rhombohedral K₇BaY₂B₁₅O₃₀ (space group #155)
functional: r2SCAN shifted to the HSE06 gap
direct absorption edge (α = 1 μm⁻¹): 6.87 eV
calculated absorption onset relative to the band gap: 0.69 eV
direct absorption edge (α = 10 μm⁻¹): 7.82 eV
direct absorption coefficient at 589 nm: 0.00 per μm
ideal PCE at 0.5 μm absorber thickness (direct transitions only): 0.0 %

rhombohedral KLaIn₂Br₆ (space group #146)
functional: r2SCAN+rVV10 shifted to the HSE06 gap
direct absorption edge (α = 1 μm⁻¹): 4.19 eV
calculated absorption onset relative to the band gap: 0.19 eV
direct absorption edge (α = 10 μm⁻¹): 4.41 eV
direct absorption coefficient at 589 nm: 0.00 per μm
ideal PCE at 0.5 μm absorber thickness (direct transitions only): 0.0 %

reedmergnerite (NaSi₃BO₈)
functional: r2SCAN shifted to the HSE06 gap
direct absorption edge (α = 1 μm⁻¹): 8.21 eV
calculated absorption onset relative to the band gap: 1.04 eV
direct absorption edge (α = 10 μm⁻¹): 9.20 eV
direct absorption coefficient at 589 nm: 0.00 per μm
ideal PCE at 0.5 μm absorber thickness (direct transitions only): 0.0 %

monoclinic NaBrO₂ (sodium bromite) (space group #14)
functional: r2SCAN shifted to the HSE06 gap
direct absorption edge (α = 1 μm⁻¹): 3.68 eV
calculated absorption onset relative to the band gap: 0.04 eV
direct absorption edge (α = 10 μm⁻¹): 4.19 eV
direct absorption coefficient at 589 nm: 0.00 per μm
ideal PCE at 0.5 μm absorber thickness (direct transitions only): 0.6 %

monoclinic NaTi₂O₂(AsO₄) (space group #15)
functional: r2SCAN shifted to the HSE06 gap
direct absorption edge (α = 1 μm⁻¹): 4.46 eV
calculated absorption onset relative to the band gap: 0.19 eV
direct absorption edge (α = 10 μm⁻¹): 4.61 eV
direct absorption coefficient at 589 nm: 0.00 per μm
ideal PCE at 0.5 μm absorber thickness (direct transitions only): 0.0 %

hexagonal Cs₂Ge₄O₉ (cesium tetragermanate) (space group #176)
functional: r2SCAN shifted to the HSE06 gap
direct absorption edge (α = 1 μm⁻¹): 5.32 eV
calculated absorption onset relative to the band gap: 0.66 eV
direct absorption edge (α = 10 μm⁻¹): 5.97 eV
direct absorption coefficient at 589 nm: 0.00 per μm
ideal PCE at 0.5 μm absorber thickness (direct transitions only): 0.0 %

CsOCN (space group Ima2)
functional: r2SCAN shifted to the HSE06 gap
direct absorption edge (α = 1 μm⁻¹): 6.88 eV
calculated absorption onset relative to the band gap: 0.89 eV
direct absorption edge (α = 10 μm⁻¹): 7.39 eV
direct absorption coefficient at 589 nm: 0.00 per μm
ideal PCE at 0.5 μm absorber thickness (direct transitions only): 0.0 %

triclinic RbCON₄H (space group #2)
functional: r2SCAN shifted to the HSE06 gap
direct absorption edge (α = 1 μm⁻¹): 5.35 eV
calculated absorption onset relative to the band gap: 0.15 eV
direct absorption edge (α = 10 μm⁻¹): 5.43 eV
direct absorption coefficient at 589 nm: 0.00 per μm
ideal PCE at 0.5 μm absorber thickness (direct transitions only): 0.0 %